First-principles data

Calculations on anti-ThCr2Si2-type La₂BiO₂ with r2SCAN+SOC yield a density of states within about 0.4 eV of the Fermi level of 0.176 states/eV per atom. Calculations on Mo substituting for Ti in TiIr3 in P63/mmc (1 in 6) with TM yield a density of states within about 0.4 eV of the Fermi level of 0.724 states/eV per atom. Calculations on Al4Zr2C5 in R-3m with MVS yield a density of states within about 0.4 eV of the Fermi level of 0.146 states/eV per atom. Calculations on Zr₃Pd₁₂In in P4/mmm, no. 123 with r2SCAN yield a density of states within about 0.4 eV of the Fermi level of 0.154 states/eV per atom. Calculations on platinum-site lithium in Pt₃Al in Pm-3m, no. 221 (1 in 24) with HSE06 yield a density of states within about 0.4 eV of the Fermi level of 0.413 states/eV per atom. With r2SCAN, we obtain for sulfur-site nitrogen in lautite (CuAsS) (1 in 8) a density of states within about 0.4 eV of the Fermi level of 0.184 states/eV per atom. Calculations on silicon-site tin in Ca₂Pt₆Si₃ in P31m, no. 157 (1 in 9) with WC yield a density of states within about 0.4 eV of the Fermi level of 0.398 states/eV per atom. Calculations on ruthenium-site arsenic in B2 RuAl in Pm-3m, no. 221 (3.7% As) with PBEsol yield a density of states within about 0.4 eV of the Fermi level of 0.706 states/eV per atom.